In-Ga-O in the amorphous phase (In:Ga at. ratio 3:1), 18 Ga atoms, defect-free, quenched sample 8 by r²SCAN (remark: not checked against measurements; a learned potential made the glass) => standard deviation over atoms of the initial-state Ga 1s shift 0.17 eV, lowest initial-state Ga 1s binding-energy shift (relative to their mean) -0.23 eV, highest initial-state Ga 1s binding-energy shift (relative to their mean) 0.34 eV
amorphous mixed oxide of indium, gallium and zinc in the atomic proportions 2:1:2, 14 Ga atoms, defect-free, quenched sample 6 by r²SCAN (remark: not checked against measurements; a learned potential made the glass) => standard deviation over atoms of the initial-state Ga 1s shift 0.27 eV, lowest initial-state Ga 1s binding-energy shift (relative to their mean) -0.62 eV, highest initial-state Ga 1s binding-energy shift (relative to their mean) 0.40 eV